Within DFT (PBEsol), a 3-atom Co cluster on the bare RuAl(110) surface (most favorable adsorption geometry found, cluster unreacted with the surface) (remark: the same calculation in r2SCAN+rVV10 missed its lab check) is found to have an energy gain per atom on clustering of isolated adatoms (positive if clustering is favorable) of 0.13 eV, a detachment energy of one atom to an isolated adatom of 0.42 eV, an excess energy per atom relative to the bulk metal of 0.97 eV and a mean adsorption energy per atom relative to free atoms (positive = exothermic) of 4.85 eV.
a 2-atom Ru cluster on bare GaN(10-10) (lowest form found, unreacted with the surface) was studied in r²SCAN+rVV10 (remark: this method missed its lab check; the intact adatom is only metastable), where its energy gain per atom on clustering of isolated adatoms (positive if clustering is favorable) equals 1.10 eV and its detachment energy of one atom to an isolated adatom equals 2.19 eV.
a 6-atom Cu cluster on the bare InP(110) surface (most favorable adsorption geometry found, cluster unreacted with the surface) was studied in DFT (PBEsol) (remark: the same calculation in r2SCAN+rVV10 missed its lab check; an atom lies within the surface; may include a change of the surface itself; includes the cost of raising sunken adatoms to the surface; the intact adatom is only metastable; rests on an intact structure that is metastable against reacting with the surface; the flat form isn't level), where its energy gain per atom on clustering of isolated adatoms (positive if clustering is favorable) equals 0.55 eV.
Rh2/H-Si(111), with one H on every top Si atom (most stable structure found, including reactions with the surface) was studied in rev-vdW-DF2 (remark: the same calculation in r2SCAN+rVV10 missed its lab check; an atom lies within the surface; the lowest form lies wholly beneath the top layer; it reacts with the surface, and a lower structure may well be missing), where its energy gain per atom on clustering of isolated adatoms (positive if clustering is favorable) equals 0.36 eV and its excess energy per atom relative to the bulk metal equals 0.92 eV.
a 3-atom Nb cluster on Al(111) (lowest form found, unreacted with the surface) was studied in DFT (PBEsol) (remark: the same calculation in r2SCAN+rVV10 missed its lab check), where its energy gain per atom on clustering of isolated adatoms (positive if clustering is favorable) equals 1.53 eV, its detachment energy of one atom to an isolated adatom equals 2.18 eV and its excess energy per atom relative to the bulk metal equals 1.65 eV.
Within RPBE, a 2-atom Pd cluster on bare TiC(100) (lowest form found, unreacted with the surface) (remark: the same calculation in r2SCAN+rVV10 missed its lab check) is found to have an energy gain per atom on clustering of isolated adatoms (positive if clustering is favorable) of 0.16 eV, a detachment energy of one atom to an isolated adatom of 0.31 eV and a mean adsorption energy per atom relative to free atoms (positive = exothermic) of 2.71 eV.
Within rev-vdW-DF2, a 6-atom Zn cluster on the bare GaAs(110) surface (most favorable adsorption geometry found, cluster unreacted with the surface) (remark: the same calculation in r2SCAN+rVV10 missed its lab check; the flat form isn't level) is found to have an energy gain per atom on clustering of isolated adatoms (positive if clustering is favorable) of 0.03 eV, a detachment energy of one atom to an isolated adatom of 0.12 eV, an excess energy per atom relative to the bulk metal of 0.40 eV, a mean adsorption energy per atom relative to free atoms (positive = exothermic) of 0.70 eV, a fragmentation energy into adsorbed clusters of 4 and 2 atoms of 0.24 eV and a fragmentation energy into adsorbed clusters of 3 and 3 atoms of 0.08 eV.
Pd2/MoS2 monolayer, freestanding, with 1 in 16 top S atoms vacant (most favorable adsorption geometry found, cluster unreacted with the surface) was studied in r²SCAN+rVV10 (remark: this method missed its lab check; each separated part has a vacancy of its own; the flat form isn't level), where its energy gain per atom on clustering of isolated adatoms (positive if clustering is favorable) equals -0.93 eV and its detachment energy of one atom to an isolated adatom equals -1.85 eV.
a 3-atom Pd cluster on bare RuO2(110) (lowest form found, unreacted with the surface) was studied in RPBE (remark: the same calculation in r2SCAN+rVV10 missed its lab check; the slab's magnetism may be an artefact), where its energy gain per atom on clustering of isolated adatoms (positive if clustering is favorable) equals 0.34 eV, its detachment energy of one atom to an isolated adatom equals 0.59 eV and its mean adsorption energy per atom relative to free atoms (positive = exothermic) equals 1.96 eV.
a 2-atom W cluster on bare monoclinic WO3(001) (lowest form found, unreacted with the surface) was studied in HSE06+D3(BJ)//r²SCAN+rVV10 (remark: the same calculation in r2SCAN+rVV10 missed its lab check; may include a change of the surface itself; an atom lies within the surface; rests on an intact structure that is metastable against reacting with the surface), where its energy gain per atom on clustering of isolated adatoms (positive if clustering is favorable) equals -0.48 eV, its detachment energy of one atom to an isolated adatom equals -0.96 eV and its mean adsorption energy per atom relative to free atoms (positive = exothermic) equals 5.31 eV.
a 4-atom Ag cluster on bare CoSi2(111), ending in a Si-Co-Si trilayer (most favorable adsorption geometry found, cluster unreacted with the surface) was studied in RPBE (remark: the same calculation in r2SCAN+rVV10 missed its lab check), where its energy gain per atom on clustering of isolated adatoms (positive if clustering is favorable) equals -0.30 eV, its detachment energy of one atom to an isolated adatom equals -0.34 eV, its excess energy per atom relative to the bulk metal equals -0.06 eV, its mean adsorption energy per atom relative to free atoms (positive = exothermic) equals 2.07 eV and its fragmentation energy into adsorbed clusters of 2 and 2 atoms equals -0.21 eV.
Within rev-vdW-DF2, the Bi_5 cluster on a 1T-PtSe2 monolayer (most favorable adsorption geometry found, cluster unreacted with the surface) (remark: the same calculation in r2SCAN+rVV10 missed its lab check) is found to have an energy gain per atom on clustering of isolated adatoms (positive if clustering is favorable) of 1.52 eV, a detachment energy of one atom to an isolated adatom of 1.28 eV, a mean adsorption energy per atom relative to free atoms (positive = exothermic) of 2.37 eV and a fragmentation energy into adsorbed clusters of 3 and 2 atoms of 1.80 eV.
Within DFT (PBEsol), a 4-atom In cluster on monolayer 1T-SnS2 (lowest form found, unreacted with the surface) (remark: the same calculation in r2SCAN+rVV10 missed its lab check) is found to have an energy gain per atom on clustering of isolated adatoms (positive if clustering is favorable) of -0.17 eV, a detachment energy of one atom to an isolated adatom of -0.25 eV, a mean adsorption energy per atom relative to free atoms (positive = exothermic) of 2.40 eV and a fragmentation energy into adsorbed clusters of 2 and 2 atoms of -0.30 eV.
Within DFT (PBEsol), Mg3 cluster on Mo(110) (most favorable adsorption geometry found, cluster unreacted with the surface) (remark: the same calculation in r2SCAN+rVV10 missed its lab check) is found to have an energy gain per atom on clustering of isolated adatoms (positive if clustering is favorable) of 0.07 eV, a detachment energy of one atom to an isolated adatom of 0.13 eV, an excess energy per atom relative to the bulk metal of -0.57 eV and a mean adsorption energy per atom relative to free atoms (positive = exothermic) of 2.29 eV.
Within DFT (PBEsol), Ta_2 cluster supported on a MoSe2 monolayer (most favorable adsorption geometry found, cluster unreacted with the surface) (remark: the same calculation in r2SCAN+rVV10 missed its lab check; rests on an intact structure that is metastable against reacting with the surface; the flat form isn't level) is found to have an energy gain per atom on clustering of isolated adatoms (positive if clustering is favorable) of 1.30 eV, a detachment energy of one atom to an isolated adatom of 2.61 eV, an excess energy per atom relative to the bulk metal of 4.79 eV and a mean adsorption energy per atom relative to free atoms (positive = exothermic) of 4.15 eV.
Re5 cluster on Ta(110) (most favorable adsorption geometry found, cluster unreacted with the surface) was studied in DFT (PBEsol) (remark: the same calculation in r2SCAN+rVV10 missed its lab check), where its energy gain per atom on clustering of isolated adatoms (positive if clustering is favorable) equals 0.30 eV, its detachment energy of one atom to an isolated adatom equals 0.53 eV, its excess energy per atom relative to the bulk metal equals 0.87 eV, its mean adsorption energy per atom relative to free atoms (positive = exothermic) equals 7.92 eV and its fragmentation energy into adsorbed clusters of 3 and 2 atoms equals 1.10 eV.
Within r²SCAN+rVV10, W_3/Gr (most favorable adsorption geometry found, cluster unreacted with the surface) (remark: this method missed its lab check) is found to have an energy gain per atom on clustering of isolated adatoms (positive if clustering is favorable) of 2.76 eV, a detachment energy of one atom to an isolated adatom of 4.52 eV, an excess energy per atom relative to the bulk metal of 5.00 eV and a mean adsorption energy per atom relative to free atoms (positive = exothermic) of 3.35 eV.
a 2-atom Mg cluster on α-cristobalite SiO2(101) with 4.9 single silanols per nm² (lowest form found, unreacted with the surface) was studied in r²SCAN+rVV10 (remark: this method missed its lab check), where its energy gain per atom on clustering of isolated adatoms (positive if clustering is favorable) equals 0.10 eV, its detachment energy of one atom to an isolated adatom equals 0.20 eV, its excess energy per atom relative to the bulk metal equals 1.52 eV and its mean adsorption energy per atom relative to free atoms (positive = exothermic) equals 0.29 eV.
Within rev-vdW-DF2, a 2-atom palladium cluster supported on bare β-Si3N4(0001) (most favorable adsorption geometry found, cluster unreacted with the surface) (remark: the same calculation in r2SCAN+rVV10 missed its lab check; the surface is metastable, as it has a lower form) is found to have an energy gain per atom on clustering of isolated adatoms (positive if clustering is favorable) of 0.02 eV, a detachment energy of one atom to an isolated adatom of 0.05 eV, an excess energy per atom relative to the bulk metal of -0.05 eV and a mean adsorption energy per atom relative to free atoms (positive = exothermic) of 4.07 eV.
Within DFT (PBEsol), Au_6 on W(110)-(2×1)-O (0.5 ML, threefold hollow sites) (most favorable adsorption geometry found, cluster unreacted with the surface) (remark: the same calculation in r2SCAN+rVV10 missed its lab check; a larger cell may hold a lower, longer shape) is found to have an energy gain per atom on clustering of isolated adatoms (positive if clustering is favorable) of -0.03 eV, a detachment energy of one atom to an isolated adatom of 0.00 eV, an excess energy per atom relative to the bulk metal of 0.37 eV, a mean adsorption energy per atom relative to free atoms (positive = exothermic) of 3.36 eV, a fragmentation energy into adsorbed clusters of 4 and 2 atoms of -0.46 eV and a fragmentation energy into adsorbed clusters of 3 and 3 atoms of -1.21 eV.
Pt_3 cluster on the bare buckled-dimer Ge(100) surface in its p(2×2) cell (most stable structure found, including reactions with the surface) was studied in rev-vdW-DF2 (remark: the same calculation in r2SCAN+rVV10 missed its lab check; an atom lies within the surface; it reacts with the surface, and a lower structure may well be missing), where its energy gain per atom on clustering of isolated adatoms (positive if clustering is favorable) equals -0.02 eV.
Bi_4 cluster supported on a WS2 monolayer (most favorable adsorption geometry found, cluster unreacted with the surface) was studied in rev-vdW-DF2 (remark: the same calculation in r2SCAN+rVV10 missed its lab check), where its energy gain per atom on clustering of isolated adatoms (positive if clustering is favorable) equals 2.08 eV, its detachment energy of one atom to an isolated adatom equals 3.38 eV, its mean adsorption energy per atom relative to free atoms (positive = exothermic) equals 2.41 eV and its fragmentation energy into adsorbed clusters of 2 and 2 atoms equals 2.94 eV.
Within RPBE, a 5-atom Co cluster on bare cubic TaN(100), distorted (lowest form found, unreacted with the surface) (remark: the same calculation in r2SCAN+rVV10 missed its lab check; the intact adatom is only metastable; a soft, vacancy-free slab, unlike the real crystal) is found to have an energy gain per atom on clustering of isolated adatoms (positive if clustering is favorable) of 0.72 eV and a detachment energy of one atom to an isolated adatom of 1.24 eV.
an adsorbed Ru 2-mer on clean rutile-type TiO2(110) (most favorable adsorption geometry found, cluster unreacted with the surface) was studied in r²SCAN+rVV10 (remark: this method missed its lab check; the intact adatom is only metastable; depends on the slab's thickness), where its energy gain per atom on clustering of isolated adatoms (positive if clustering is favorable) equals 0.98 eV and its detachment energy of one atom to an isolated adatom equals 1.97 eV.